## gaseous SiCl2(NEtMe), name: dichloro(ethylmethylamido)silicon
ωB97M-V//ωB97X-D3(BJ) results
contribution of silicon 3p atomic orbitals to the molecular orbital that loses an electron on vertical ionization: 28 %
contribution of silicon 3s atomic orbitals to the molecular orbital that loses an electron on vertical ionization: 23 %
contribution of chlorine 3p atomic orbitals to the molecular orbital that loses an electron on vertical ionization: 20 %
contribution of nitrogen 2p atomic orbitals to the molecular orbital that loses an electron on vertical ionization: 18 %
fraction of the orbital vacated by vertical ionization not spanned by the occupied free-atom shells: 5 %
RMS radius of the orbital vacated by vertical ionization: 1.9 Å

## gas-phase reaction TaI → Ta + I
PBE0-D3(BJ) results
remark: spin-orbit coupling is treated only roughly; a ground state's spin is unsure
d(Ta-I) to the leaving ligand in the reactant: 2.608 Å
total Wiberg-Mayer bond index to the leaving ligand: 1.25
relaxed force constant of the cleaved bond, before cleavage: 180 N/m
net charge on the dissociating ligand in the undissociated reactant from Bader analysis: -0.49 e
electronic dissociation energy to unrelaxed fragments: 306 kJ/mol

## B4-type GaN with 25% of its cation sites occupied by Sc, columnar dopant ordering along the c axis, Ga₃₆Sc₁₂N₄₈ supercell, zero stress
DFT-r2SCAN results
remark: not checked against measurements
static dielectric constant in the c-plane, strain-clamped: 10.50
static k value along c at fixed strain: 12.21

## bare Cu(100) substrate, ordered monolayer of the phosphonic acid C12H27O3P (R-PO(OH)2 → RPO3H* + ½ H2, R = dodecyl), packing density 3.94 molecules/nm², 1 per supercell
optB88-vdW on rev-vdW-DF2 geometries results
remark: not checked against measurements
monolayer formation energy per molecule from the uncoated substrate and the vapor (negative values favorable): -3.08 eV

## the gas-phase dissociation AlBr3(OMe2)⁺ → AlBr2(OMe2) + Br⁺
ωB97M-V//ωB97X-D3(BJ) results
remark: not checked against measurements
ΔE_diss(0 K): 6.96 eV

## Ta/Ru interface with (110)_bcc ∥ (0001)_hcp, most stable of 3 small trial structures, stack order bottom-up, domain matching of 9:11 surface cells, strains within 0.1%, 5° in-plane rotation between close-packed directions, random site exchange of ~50% of atoms between the two interfacial planes
DFT-PBEsol results
remark: the same calculation in r2SCAN missed its lab check; the mixing is imposed, and needn't be stable
W_adh for Ta (bottom)/Ru (top), incl. unmixing energy: 5.91 J/m²

## an antiparallel bilayer of HfS2 sliding from AbC AcB to AbC BaC stacking, at -4% biaxial strain, sites lettered from the bottom, anions in capitals
r2SCAN+rVV10 results
remark: not checked against measurements
theoretical shear strength for interlayer slip: 262 MPa
monolayer 2D elastic constant C11: 114.1 N/m
monolayer 2D elastic constant C12: 27.3 N/m

## lithium tantalate (LiTaO₃) [R3c], structure type LiNbO₃, uniaxial strain ⊥ (112̄0), laterally clamped
DFT-r2SCAN results
separation of the lithium–oxygen neighbours most extended by the load at 9% applied tensile strain: 2.639 Å
separation of the lithium–oxygen neighbours most extended by the load at 12% applied tensile strain: 2.965 Å
separation of the lithium–oxygen neighbours most extended by the load at 15% applied tensile strain: 3.241 Å
separation of the lithium–oxygen neighbours most extended by the load at 18% applied tensile strain: 3.474 Å